Ge1 Ni4 Si1, (010) thin film, ca. 10 Å thick, in the ordered crystal's own setting, outermost Ge sites occupied by Ti
functional: GGA-PBEsol
DOS within ~0.2 eV of E$_{F}$: 0.662 states/eV per atom

Al3 Ga1 S6(010) surface [Cm], 7.2 Å slab
functional: vdW-DF
calculated minimum direct band gap: 1.541 eV